TiIrAgCu (F-43m) was studied in hybrid DFT (HSE06), where its density of states within about 0.2 eV of the Fermi level equals 0.527 states/eV per atom and its mean Fermi velocity equals 5.069 10⁵ m/s.
Within PET-OMat-S (machine-learned potential), Ru2AgCu5 (P4/mmm) is found to have a formation energy of 0.28 eV/atom.
Within DFT (r2SCAN), Cu$_2$PtIn (No. 139) is found to have a volume of 14.7 Å³/atom.
Within MS1, Cd$_4$HgS$_5$ (No. 119) (remark: doubtful: it includes the strain energy of another functional's geometry) is found to have a formation energy of -0.54 eV/atom.
Within hybrid DFT (HSE06), NaMg$_2$AlS$_4$ (No. 121) ((100)-plane biaxial strain: +2.4%, cell clamped out of plane) is found to have a calculated smallest direct gap of 4.309 eV.
YScPdCu (F-43m) was studied in hybrid DFT (HSE06), where its lowest optical phonon at the zone centre (negative if imaginary) equals 67.28 cm⁻¹.
Within DFT-PBEsol, IrN$_2$ (No. 14) (+2.4% [010] uniaxial strain, lateral dimensions fixed) (remark: without LO-TO splitting) is found to have a highest zone-center phonon frequency of 862 cm-1.
Within r2SCAN+D3(BJ)-ATM, SrGa$_2$S$_4$ (No. 97) is found to have a hole mass (harmonic mean over directions) of 0.857 m_e.
MgNi$_2$Ga (No. 194) was studied in PET-OMat-S (machine-learned potential), where its formation energy equals -0.30 eV/atom.
Within MACE-MPA-0 (machine-learned potential), MgScIrGe (No. 216) is found to have an elastic constant C11 of 131.9 GPa, an elastic constant C12 of 142.0 GPa and an elastic constant C44 of 79.33 GPa.
Within optB88-vdW, K$_2$PdS$_2$ (No. 71) is found to have a calculated band gap of 0.99 eV.
CaMg$_2$N$_2$ (No. 164) was studied in BLYP, where its volume equals 13.6 Å³/atom.